Within PW91, rhombohedral W₂Fe₄ZnSn in R-3m (non-spin-polarized) (remark: doubtful) is found to have a density of states within about 0.4 eV of the Fermi level of 0.968 states/eV per atom.

trigonal SnSi₂ in P3m1 was studied in r2SCAN (remark: doubtful), where its density of states within about 0.4 eV of the Fermi level equals 0.120 states/eV per atom.